First-principles data

Within r2SCAN+rVV10, antipolar Pbca-HfO₂ with 6.25% of the host cations replaced by tin (zero stress, one Hf₃₀Sn₂O₆₄ special quasirandom structure (SQS)) (remark: not checked against measurements) is found to have a smallest of the three pseudocubic lattice parameters of 4.991 Å, an intermediate-length cell edge in the pseudocubic setting of 5.048 Å and a max(a_pc, b_pc, c_pc) of 5.217 Å.

Within ωB97X-D3(BJ), the initial complex formed between Ru(CO)₃ and H₂O in the gas phase before the oxidative-addition step that yields RuH(OH)(CO)₃ (multiplicity: singlet) is found to have a d(O–H) for the bond broken by the reaction of 0.96 Å, a MBO(O–H) for the bond broken during the reaction of 0.97, a Ru–O distance (bond formed in the reaction) of 2.21 Å, a Mayer bond index of the Ru-O bond that the reaction creates of 0.22, a Ru–H distance (bond formed in the reaction) of 2.78 Å and a Mayer bond index of the Ru-H bond that the reaction creates of 0.00.

the gas-phase dissociative ionization e⁻ + AlH2(tBu) → AlH2 + tBu⁺ + 2 e⁻ was studied in PBE0-D3(BJ)//ωB97X-D3(BJ) (remark: not checked against measurements), where its 0 K thermochemical threshold energy equals 9.43 eV.

The (5 4 -1) surface of cubic Ni-Al compound NiAl (Pm-3m, cubic) (off-cut from (110), not reconstructed) was studied in RPBE on rescaled PBEsol geometries (remark: not checked against measurements), where its specific surface energy equals 1.58 J/m2.

initially clean NiSi(010) (Pnma setting, b the shortest axis) after adsorption of 0.9 Br/nm² (surface unit cell of 1.13 nm²) was studied in r2SCAN+rVV10 (remark: the starting surface has a lower form), where its surface work function equals 4.94 eV and its modification-induced work function change, ΔΦ equals 0.16 eV.

*Al(C₂H₅)₃Cl + *RhCl₂ → *Al(C₂H₅)₂Cl + *Rh(C₂H₅)Cl₂ on the mixed Al/Rh-terminated RhAl(110) surface was studied in RPBE//rev-vdW-DF2 (remark: the saddle is only one stage's, and another may be higher; DFT didn't follow the whole path), where its activation energy relative to the separately adsorbed reactants equals 0.94 eV.

aqueous [Ga(C5H7O2)(OH)(H2O)3]⁺ (octahedral, singlet, ligand bound by 2 carbonyl O; ligand, in any protonation state: acetylacetonate) was studied in ωB97M-V/SMD//B3LYP-D4 with no outer waters, where its lowest Wiberg bond order from Ga to the ligand's carbonyl O equals 0.44, its highest Wiberg bond order from Ga to the ligand's carbonyl O equals 0.46, its Wiberg index for the gallium–hydroxide bond equals 0.66, its lowest Ga–O(H2O) WBI equals 0.32 and its maximum Ga–OH₂ Wiberg bond index equals 0.33.

Within r2SCAN+rVV10, the reaction [C6H5N]H* + AlEt3 → [C6H5N]AlEt2* + C2H6 (AlEt3 = triethylaluminium) at a full inhibitor layer of aniline (bound by aniline → C6H6N* + ½ H2; 1.9 per nm²) on Ru (0001), bare (1.57 nm² surface unit cell) (remark: not checked against measurements; a higher saddle may lie on the way) is found to have a TS energy relative to separated reactants of -0.72 eV and an activation energy from the adsorbed state of 1.16 eV.

Within DFT-HSE06, interstitial Na in C (Fd-3m) is found to have a closest sodium–carbon distance, charge state +1 of 1.72 Å and a closest sodium–carbon distance, charge state 0 of 1.72 Å.

a shorted capacitor of polar (Pca21) Hf0.5Zr0.5O2 (001) between Ti-ended TiN(111) electrodes (8 cation planes thick, ordered alloy, rock-salt TiN strained to fit the film, abrupt single-domain model, polarization counted from cubic fluorite, with 1/2 O removed for each outermost cation at its top interface, polarized away from the top interface, planes counted from the interface that the polarization points away from) was studied in r2SCAN+rVV10 (remark: not checked against measurements; the film became distorted at an interface), where its Bader charge averaged over the cations in cation plane 1 equals 1.90 e, its Bader charge averaged over the cations in cation plane 2 equals 2.66 e, its Bader charge averaged over the cations in cation plane 3 equals 2.67 e, its Bader charge averaged over the cations in cation plane 4 equals 2.67 e, its Bader charge averaged over the cations in cation plane 5 equals 2.67 e and its Bader charge averaged over the cations in cation plane 6 equals 2.64 e.

The reaction [C4H9O3P]H* + MoOCl4 → [C4H9O3P]MoOCl3* + HCl at a full inhibitor layer of butylphosphonic acid (bound by BuPO3H2 → PC4H10O3* + ½ H2; 5.6 per nm²), less one molecule per cell, on bare TiN(100) (1.78 nm² cell, gas at 10 Pa) was studied in transition-state theory on rev-vdW-DF2//r2SCAN+rVV10 (remark: not checked against measurements; each molecule is taken to wait as the bound ion; the adsorbed precursor is ionized, so this holds only at about one per cell; with estimated vibrations), where its log10 of the net rate per site in s⁻¹ at 250 °C, for this reaction in the absence of competing ones equals -6.2, its log10 of the net rate per site in s⁻¹ at 400 °C, for this reaction in the absence of competing ones equals -5.0 and its log10 of the net rate per site in s⁻¹ at 550 °C, for this reaction in the absence of competing ones equals -4.4.

Within r2SCAN+rVV10, a Si atom (in C3H9Si; bonded to 3 C, and to N of the surface) of the adsorbed product of the step N-H* + SiMe3(NMe2) → N-SiMe3* + HNMe2 on AlN(10-10) slab with each top Al terminated by a single NH₂ and each top N by a single H (surface coverage 1.08 nm⁻²) (remark: the product may have lower forms) is found to have a d_min(Si–C) of 1.87 Å, a maximum Si–C bond length of 1.89 Å, a silicon–nitrogen bond distance to the surface of 1.73 Å and a z coordinate relative to the highest non-hydrogen atom of the slab without adsorbate of 1.6 Å.

Within r2SCAN on r2SCAN+rVV10 geometries, a surface O atom (bonded to H, O and Zr; donating an H bond to F; 0.2 Å above the adsorbate-free surface's top heavy atom) beside reacted F2 (split into 2 × F (on Zr)) on hydroxylated (-111) face of monoclinic-phase ZrO₂ bearing 4.5 bridging OH groups per square nanometer (surface coverage 0.75 nm⁻²) (remark: other products may be lower; less sure, as electrons probably drifted into a level that the hole pulls down) is found to have a net Bader charge of the core-ionized oxygen atom, core-hole charge included of -0.46 e.

non-polar orthorhombic (Pbcn) Hf0.5Zr0.5O2 with Ga on 12.5% of the cation sites and Ta on 12.5% of the cation sites (stress-free, one quasi-random Hf12Zr12Ga4Ta4O64 cell) was studied in r2SCAN+rVV10, where its effective CN of Ta equals 5.7, its mean bond length of tantalum atoms equals 1.982 Å, its effective CN of O equals 2.8 and its mean bond length of oxygen atoms equals 2.056 Å.

the first transition state in the aqueous cleavage of the Si-O bond of Si(OSiH3)(OH)2-OSiH3 (a cluster model of SiO2) by water (helped by F⁻) (3 further explicit waters, etchant at 1 mol/L, associative path; at this point: Si-O forms) was studied in B3LYP-D4/C-PCM, where its Si–O distance to the leaving group equals 1.645 Å, its abs(ν_imag) equals 108 cm⁻¹, its interatomic distance r(Si-O) for the developing bond equals 2.255 Å and its angle between the forming bond and the leaving-group bond equals 79 deg.

SiH₃OC(CH₃)(CHC(CH₃)(O))_ad → acac_ad + SiH₃_ad on CoSi₂(111) (Si termination) (acac: acetylacetonate) was studied in rev-vdW-DF2, where its stretched O-Si bond length in the TS geometry (bond breaking) equals 2.21 Å, its transition-state imaginary-mode wavenumber with immobile slab atoms, sign dropped equals 192 cm⁻¹, its net Bader charge of the adsorbate at the transition state equals -0.46 e and its zero-point energy contribution to the forward activation barrier equals -0.04 eV.